Simulation summary

According to DFT (PBEsol), the Ag-Ni-Cu-Al compound AgNiCuAl [P4mm, #99] has a lattice constant a of 2.898 Å, a lattice constant c of 6.176 Å, a density of 8.230 g/cm³, a mean distance to the nearest neighbour of 2.502 Å and a shortest distance between two atoms of 2.408 Å.
At the PBE+D3(BJ) level, a Sb-for-Ta substitution (SbTa) in TaMoSe2S2 [P-6m2, #187] (11.1% Sb substitution) shows a lattice constant a of 3.295 Å, a lattice constant c of 12.39 Å, a mean distance from the doped site to its 6 nearest neighbours of 2.691 Å and a change in volume per atom of 0.819 %.
According to DFT (r2SCAN), CdZn2O3 [R3] has a lattice constant a of 5.817 Å and a lattice constant c of 16.29 Å.
According to DFT (PBEsol), a N-for-O substitution (NO) (next to 2 W) in potassium zirconium tungsten oxide (K2ZrWO6) [P4/mmm, #123] (8.33% N substitution) has a lattice constant a of 4.036 Å, a lattice constant c of 8.146 Å, a mean distance from the doped site to its 2 nearest neighbours of 1.963 Å and a change in volume per atom of 0.410 %.